First-principles data

transition-state theory on optB88-vdW//r²SCAN+rVV10 (no better than guessing on published processes) run on clean ruthenium (0001) versus OH-terminated amorphous SiO₂ (4.1 OH/nm²), initial uptake of bis(2,4-dimethylpentadienyl)ruthenium after the inhibitor aniline (100 Pa; a full layer wherever it stays), precursor pressure at the surface 10 Pa (remark: r2SCAN+rVV10 missed its lab check on sticking probabilities; first steps on ideal surfaces, not a film's selectivity; one patch of a glass that a learned potential made; the limits are for a further step that takes 1 s or no time; the slab has a lower form; this approach missed its lab check on selectivity; uptake on Ru(0001) may be too high; uptake on SiO2 is rough) finished: lower bound on log10(r_uptake on Ru(0001) / r_uptake on SiO₂) at 150 °C = -5.1, log10(uptake rate on Ru(0001) / uptake rate on SiO₂) at 150 °C, upper limit = 0.8